Calculated properties

At the PBEsol level, layered LiTiO2 shows a N(E) within ~0.2 eV of E_F of 0.397 states/eV per atom and a Fermi-surface average of v_F of 3.862 10⁵ m/s. According to PBE, AuCrS2 (P-3m1) (on the lattice of AuCrSe2) has a N(E) within ~0.2 eV of E_F of 0.211 states/eV per atom, a Fermi-surface average of v_F of 3.136 10⁵ m/s, a spin polarization around the Fermi energy of 48.69 % and a highest spin magnetic moment among all atomic sites of 3.127 Bohr magnetons. At the PBEsol level, the Fe-Co-Pt compound Fe2Co3Pt3 (#99) shows a N(E) within ~0.2 eV of E_F of 0.831 states/eV per atom, a spin polarization around the Fermi energy of -35.82 % and a highest spin magnetic moment among all atomic sites of 2.900 Bohr magnetons. According to WC, Pb3SnO (Pm-3m) (remark: doubtful) has a N(E) within ~0.2 eV of E_F of 0.210 states/eV per atom. At the LDA level, CdSnSTe (#160) shows a N(E) within ~0.2 eV of E_F of 0.156 states/eV per atom and a Fermi-surface average of v_F of 4.763 10⁵ m/s. At the r2SCAN level, Si-II (under uniaxial strain of -2.4% in the [110] direction) shows a N(E) within ~0.2 eV of E_F of 0.328 states/eV per atom, a Fermi-surface average of v_F of 13.03 10⁵ m/s, an E_strained − E_unstrained of 7.508 meV per atom and a uniaxial stress (tension positive) of -6.551 GPa. According to PBEsol, the lutetium manganese gallium silicide Lu3Mn3Ga2Si (#174) (under biaxial strain of -3% in the (0001) plane, other dimensions fixed) has a N(E) within ~0.2 eV of E_F of 0.827 states/eV per atom, a spin polarization around the Fermi energy of -21.21 %, a highest spin magnetic moment among all atomic sites of 2.316 Bohr magnetons, an E_strained − E_unstrained of 21.46 meV per atom and an average in-plane stress (tensile positive) of -7.021 GPa. At the r2SCAN level, the Ca-Pt compound CaPt5 (#191) shows a N(E) within ~0.2 eV of E_F of 0.537 states/eV per atom. According to PBE, the Ti-V-Cu-Cd compound TiVCu3Cd3 (#99) has a N(E) within ~0.2 eV of E_F of 0.732 states/eV per atom, a spin polarization around the Fermi energy of -10.67 % and a highest spin magnetic moment among all atomic sites of 0.439 Bohr magnetons. At the revPBE level, SrAl2GeO6 (#123) (external pressure of 2 GPa) shows a N(E) within ~0.2 eV of E_F of 0.682 states/eV per atom. At the r2SCAN level, Sr2CuO3 (Immm) (+1.5% uniaxial strain along [010]) shows a N(E) within ~0.2 eV of E_F of 0.115 states/eV per atom, an E_strained − E_unstrained of 1.605 meV per atom and a uniaxial stress (tension positive) of 2.466 GPa. According to PBE, the La-In compound LaIn3 (#221) has a N(E) within ~0.2 eV of E_F of 0.526 states/eV per atom. At the LAK level, Mo2Ru2CN3 (#156) (external pressure of 4 GPa) shows a N(E) within ~0.2 eV of E_F of 0.785 states/eV per atom. At the TPSS level, the bismuth arsenide Bi3As5 (#160) (external pressure of 3 GPa) (remark: doubtful) shows a N(E) within ~0.2 eV of E_F of 0.064 states/eV per atom. At the rev-vdW-DF2 level, the molybdenum tin hafnium selenide MoSnHfSe6 (#156) shows a N(E) within ~0.2 eV of E_F of 0.248 states/eV per atom. At the PBEsol level, the tantalum tungsten carbide TaWC2 (#44) shows a N(E) within ~0.2 eV of E_F of 0.569 states/eV per atom and a Fermi-surface average of v_F of 3.361 10⁵ m/s. According to PBE+D3(BJ), Cd3In (Immm) (+1.6% uniaxial strain along [100]) has a N(E) within ~0.2 eV of E_F of 0.356 states/eV per atom and a uniaxial stress (tension positive) of 0.739 GPa. At the PBE level, NbMoN2 (P-6m2) (at 5 GPa) shows a N(E) within ~0.2 eV of E_F of 0.449 states/eV per atom and a Fermi-surface average of v_F of 4.858 10⁵ m/s. At the PBEsol level, the Ag-Hg-Bi compound Ag2HgBi (#216) shows a N(E) within ~0.2 eV of E_F of 0.597 states/eV per atom and a Fermi-surface average of v_F of 7.709 10⁵ m/s. According to optB88-vdW, the Co-Mo compound CoMo (#221) has a N(E) within ~0.2 eV of E_F of 1.663 states/eV per atom, a spin polarization around the Fermi energy of -26.02 % and a highest spin magnetic moment among all atomic sites of 1.434 Bohr magnetons. According to PBEsol, the Ag-Ni-Sn compound Ag3Ni3Sn2 (#115) has a N(E) within ~0.2 eV of E_F of 0.504 states/eV per atom. According to RPBE, the Re-Ru compound ReRu (#221) has a N(E) within ~0.2 eV of E_F of 1.621 states/eV per atom, a Fermi-surface average of v_F of 4.239 10⁵ m/s, a spin polarization around the Fermi energy of 7.14 % and a highest spin magnetic moment among all atomic sites of 0.412 Bohr magnetons. According to PW91, the hafnium zirconium chloride HfZrCl6 (#149) (external pressure of 6 GPa) has a N(E) within ~0.2 eV of E_F of 0.679 states/eV per atom. At the rSCAN level, WC-type NbN shows a N(E) within ~0.2 eV of E_F of 0.091 states/eV per atom. According to r2SCAN, the palladium nickel silicide PdNiSi (#156) (under uniaxial strain of +1.5% in the [1-100] direction) (remark: doubtful: it relaxed to a cell whose proportions differ from the given one's by over 8%) has a N(E) within ~0.2 eV of E_F of 0.397 states/eV per atom, an E_strained − E_unstrained of 1.169 meV per atom and a uniaxial stress (tension positive) of 1.973 GPa. At the PBE level, the tantalum tungsten carbide Ta3W2C5 (#139) shows a N(E) within ~0.2 eV of E_F of 0.346 states/eV per atom. At the rev-vdW-DF2 level, the Al-Pb compound Al2Pb (#139) (remark: doubtful: it relaxed to a cell whose proportions differ from the given one's by over 8%) shows a N(E) within ~0.2 eV of E_F of 0.481 states/eV per atom, a Fermi-surface average of v_F of 11.40 10⁵ m/s, a Voigt–Reuss–Hill shear modulus of 4.69 GPa, a polycrystalline Young's modulus (Hill) of 13.58 GPa, an elastic constant C11 of 46.05 GPa and an elastic constant C12 of 38.33 GPa. At the LDA level, the lead carbide PbC (#194) shows a N(E) within ~0.2 eV of E_F of 0.469 states/eV per atom, a Fermi-surface average of v_F of 7.094 10⁵ m/s and a ΔE (vs. R-3m phase) of 918.7 meV per atom. According to TPSS, Hf4CN3 (#65) (under biaxial strain of +3% in the (100) plane, other dimensions fixed) has a N(E) within ~0.2 eV of E_F of 0.267 states/eV per atom. At the PBEsol level, the Mn-Fe-Co-Ni compound MnFeCoNi (#25) (biaxially strained by -0.8% in the (001) plane) shows a N(E) within ~0.2 eV of E_F of 1.199 states/eV per atom, a Fermi-surface average of v_F of 2.273 10⁵ m/s, a spin polarization around the Fermi energy of 30.45 %, a highest spin magnetic moment among all atomic sites of 2.098 Bohr magnetons and an average in-plane stress (tensile positive) of -4.588 GPa. According to PBEsol, Ta2CSi (#166) has a N(E) within ~0.2 eV of E_F of 0.649 states/eV per atom and a Fermi-surface average of v_F of 5.244 10⁵ m/s. At the PBE+D3(BJ) level, a nanosheet of Mo2SeTe3 shows a N(E) within ~0.2 eV of E_F of 0.328 states/eV per atom.